Task: estimate the PET-MAD-S 1.6+D3(BJ) (machine-learned potential) result for In$_{5}$GaN$_{6}$ [P31m, No. 157].
Answer: energy of mixing from InN and GaN in the P63mc structure 14.51 meV/atom

Task: estimate the LAK result for InGaN2 [Cm] (remark: doubtful: it includes the strain energy of another functional's geometry).
Answer: energy of mixing from InN and GaN in the P63mc structure 26.93 meV/atom